First-principles data

formula & symmetry & theory & electronic DOS in a window of about ±0.2 eV centered on the Fermi energy [states/eV per atom] & Fermi velocity averaged over the Fermi surface [10⁵ m/s] & Drude ħω_p (rms average over x, y and z) [eV] & Drude ħω_p (ab-plane component) [eV] & c-axis Drude plasma frequency [eV] & ρ$_{0λ}$ averaged over transport directions [10⁻¹⁶ Ω m²] \\
\hline
PdCu2Sn & P-6m2 & DFT (PBEsol) & 0.457 & 7.515 & 7.353 & 7.391 & 7.278 & 8.153 \\
hexagonal palladium monotelluride & - & DFT (r2SCAN) & 0.491 & 5.919 & 5.664 & 5.131 & 6.602 & 10.43 \\